First-principles data

Compound & Symmetry & System & measured & Theory & Remark & Result \\
\hline
TaRu$_5$Si$_4$ & P4/mmm & under biaxial strain of +0.75% in the (110) plane & - & r2SCAN & doubtful & energy relative to the unstrained cell 1.838 meV/atom \\
K$_2$InH$_5$ & P4/mmm & - & - & PBEsol & without LO-TO splitting & top optical phonon 1419 cm-1 \\
SnGeSiO6 & P312 & - & - & LAK & - & energy of formation -2.23 eV/atom \\
Cs$_2$OsO$_2$F$_4$ & C2/m & +2.4% uniaxial strain parallel to [001] & - & PBEsol & - & volume 18.8 Å³/atom \\
BaPtSeO$_6$ & P312 & lattice fixed to that of BaPtTeO$_6$ & - & r²SCAN+D3(BJ) & without LO-TO splitting & top optical phonon 674 cm-1 \\
Lu$_3$C$_2$ & P$\bar{3}$m1 & - & - & PBEsol & - & lowest optical phonon at the zone centre (negative if imaginary) 52.18 cm⁻¹ \\
Si$_7$C$_5$ & P31m & - & - & r2SCAN & - & Vickers hardness (empirical estimate) 23.83 GPa; longitudinal speed of sound in a polycrystal 11.46 km/s; transverse speed of sound in a polycrystal 7.205 km/s; elastic Debye temperature 1041 K \\
N4I3BrCl4 & P-1 & - & - & HSE06+D3(BJ) & - & mean electron mass 1.67 m_e \\
Na$_3$SeO$_4$H & P$\bar{4}$3m & - & - & revM06 & - & computed smallest direct gap 5.867 eV \\
Ga$_3$AlP$_2$Sb$_2$ & R3m & -2.4% uniaxial strain parallel to [11$\bar{2}$0] & - & r2SCAN & - & energy relative to the unstrained cell 4.204 meV/atom; uniaxial stress, positive in tension -2.438 GPa \\
TiZnIn$_2$ & P4/mmm & lattice fixed to that of ScZnIn$_2$ & - & r2SCAN & - & resistivity times mean free path, ρλ (along c) 18.77 10⁻¹⁶ Ω m² \\
Ti2AlC & R-3m & - & - & TM & - & resistivity times mean free path, ρλ (in the basal plane) 12.97 10⁻¹⁶ Ω m²; resistivity times mean free path, ρλ (along c) 63.58 10⁻¹⁶ Ω m²; energy relative to the P63/mmc structure 46.46 meV/atom \\
LaK$_{2}$RbI$_{6}$ & R3 & - & - & MACE-MPA-0 (machine-learned potential) & without LO-TO splitting & top optical phonon 117 cm-1 \\
rock-salt ZrN & Fm$\bar{3}$m & +6.75% shear deformation between [001] and [110] & - & AM05 & - & density of states within about 0.2 eV of the Fermi level 0.306 states/eV per atom; mean Fermi velocity 10.44 10⁵ m/s; shear stress 8.176 GPa \\
Ta$_3$Mn$_3$Ir$_3$Al$_2$Tl & Imm2 & -2.25% (001) biaxial strain, out-of-plane dimension fixed & - & r2SCAN & - & mean distance to the nearest neighbour 2.574 Å; shortest distance from Al to its first shell of neighbours 2.576 Å; longest distance from Al to its first shell of neighbours 2.605 Å \\
ScHfTi2O4 & P2/m & - & - & WC & - & density of states within about 0.2 eV of the Fermi level 0.541 states/eV per atom \\
CaAuZn$_2$Si & I4mm & - & - & HSE06 & - & volume 19.1 Å³/atom \\
HfGe$_2$ & Fddd & - & - & HSE06 & - & energy of formation -0.47 eV/atom \\
Mn$_4$S$_3$Te & Cm & lattice fixed to that of Cd$_4$S$_3$Te & - & HSE06 & - & largest spin moment on one atom 4.691 μB \\
Cd$_5$HgSe$_3$Te$_3$ & P3m1 & - & - & r2SCAN & - & mean electron mass 0.06 m_e \\
BaSrZnAl & R3m & - & - & PET-OMat-S (machine-learned potential) & - & lowest optical phonon at the zone centre (negative if imaginary) 49.67 cm⁻¹ \\
In$_4$NSb$_3$ & P3m1 & - & - & r²SCAN+SOC & - & density of states within about 0.2 eV of the Fermi level 0.150 states/eV per atom \\
CsMgAuS$_2$ & Cmme & - & - & PBEsol & - & energy of formation -1.06 eV/atom \\
Zr$_2$SnS$_2$Se$_4$ & P3m1 & - & - & rVV10 & doubtful: the gap is so narrow that the bands may be inverted & mean electron mass 0.47 m_e \\
CdPb4S2Se3 & Imm2 & on the lattice of CdHg4S2Se3 & - & mBEEF & - & computed band gap 0.35 eV \\
VOCl$_2$Br & C2/m & lattice fixed to that of TaOCl$_2$Br & - & GW (G0W0 from r²SCAN) & - & computed smallest direct gap 2.404 eV \\
LuTaSe$_4$ & P2/c & - & - & HSE03 & without LO-TO splitting & top optical phonon 270 cm-1 \\
NiZrO3 & R-3 & +1.5% biaxial strain in the (10-10) plane & - & rigid-ion Morse (force field) & - & volume 12.0 Å³/atom \\
BaPbS$_2$ & R$\bar{3}$m & - & - & r²SCAN+rVV10+SOC & - & computed band gap 1.75 eV \\
AlB$_2$N$_3$ & Imm2 & - & - & LDA & - & computed smallest direct gap 3.232 eV \\
InBiSb$_2$O$_6$ & Pc & - & - & r2SCAN & - & static permittivity 15.3 \\
TaO$_2$F & Imma & - & TaO2F (Pm-3m): optical gap = 4.1 eV (powder, diffuse reflectance) & HSE06 & - & computed smallest direct gap 4.126 eV \\